First-principles data

r2SCAN+rVV10 gives the ligand transfer O* + CCl4 → O-CCl3* + Cl*, which hands Cl to a top Ga atom (originally bonded to 3 O) on clean (010) facet of β-Ga2O3 (1.37 nm² surface cell) (remark: the surface is metastable, as it has a lower form) a r(Cl–Ga) for the newly formed bond, product of 2.31 Å and a r(C–O) for the newly formed bond, product of 1.31 Å.